DFT results

PBEsol run on alpha-cristobalite SiO₂ (101) surface carrying 4.9 × 10¹⁴ single silanols/cm², band of the torsion of OH bonded to Hf (one mode per cell) at the reacting site after the step Hf-O-H* + SiH3(NiPr2) → Hf-O-SiH3* + HNiPr2 (earlier: HfCl4 binds at O-H and loses Cl as HCl, then H2O replaces the grafted group's Cl with OH, releasing HCl (three times)), 1.6 nm² surface cell (remark: not checked against measurements; the product may have lower forms; less sure, as it couples to atoms that were held) finished: out-of-plane IR intensity per cell = 4.1 km/mol
rev-vdW-DF2 run on (2×1) reconstruction of clean Si(001), band of the Si-P stretch of PH2 bonded to Si (mixed with the skeletal bend at Si bonded to C, P and two Si; skeletal bend at CH bonded to three Si; one mode per cell) at the reacting site after the step PH3(g) → PH2* + H* (at the two atoms of one dimer (bare Si and bare C)), 2.4 nm² surface cell (remark: not checked against measurements; the product may have lower forms; less sure, as it couples to atoms that were held) finished: out-of-plane IR intensity per cell = 4.4 km/mol